DFT-r2SCAN gives HfZrRhPd (space group F4̄3m, No. 216) a real part of the dielectric function at 633 nm of -7.5 and an ε_2 at 633 nm of 6.7.
DFT-r2SCAN predicts that Cu₂TaGe (space group P4/mmm, No. 123) has a real part of the dielectric function at 633 nm of 9.2 and an ε_2 at 633 nm of 16.
DFT-r2SCAN gives TaRu2 (space group Pnma) a real part of the dielectric function at 633 nm of 14 and an ε_2 at 633 nm of 33.
DFT-r2SCAN gives ordered Ag₂Te₀.₅S₀.₅ (space group C2/c, No. 15) a real part of the dielectric function at 633 nm of 10 and an ε_2 at 633 nm of 8.0.
DFT-r2SCAN gives Ca₂Pd₂Pt₂As₃ (space group I4̄m2, No. 119) a real part of the dielectric function at 633 nm of -0.40 and an ε_2 at 633 nm of 16.
DFT-r2SCAN gives YNbPt₆ (space group P4/mmm, No. 123) a real part of the dielectric function at 633 nm of 24 and an ε_2 at 633 nm of 33.
DFT-r2SCAN gives La2Ag4Zn3Ga (space group P-4m2) a real part of the dielectric function at 633 nm of -11 and an ε_2 at 633 nm of 12.
DFT-r2SCAN gives Sc₆RhTe₂ (space group P6̄2m, No. 189) a real part of the dielectric function at 633 nm of -2.4 and an ε_2 at 633 nm of 14.
DFT-r2SCAN predicts that NiPt₃ (space group Pmm2, No. 25) has a real part of the dielectric function at 633 nm of -17 and an ε_2 at 633 nm of 21.
DFT-r2SCAN gives Zn₂SiAs₃ (space group Imm2, No. 44) a real part of the dielectric function at 633 nm of 7.6 and an ε_2 at 633 nm of 2.0.
DFT-r2SCAN predicts that CrCo₂GaC (space group P4/mmm, No. 123) has a real part of the dielectric function at 633 nm of 5.5 and an ε_2 at 633 nm of 20.
DFT-r2SCAN gives Ti₁₀GeSb₆ (space group P3̄1m, No. 162) a real part of the dielectric function at 633 nm of 0.20 and an ε_2 at 633 nm of 17.
DFT-r2SCAN gives Y₂Ni₂Sn (space group P4/mbm, No. 127) a real part of the dielectric function at 633 nm of -3.3 and an ε_2 at 633 nm of 19.
DFT-r2SCAN gives Mg₂NiRuGe₂ (space group Ibam, No. 72) a real part of the dielectric function at 633 nm of -0.81 and an ε_2 at 633 nm of 15.
DFT-r2SCAN gives Cu₂Au₇Al₂ (space group C2/m, No. 12) a real part of the dielectric function at 633 nm of -14 and an ε_2 at 633 nm of 9.7.
DFT-r2SCAN gives Mn₂NiAl (space group I4̄m2, No. 119) a real part of the dielectric function at 633 nm of 6.3 and an ε_2 at 633 nm of 22.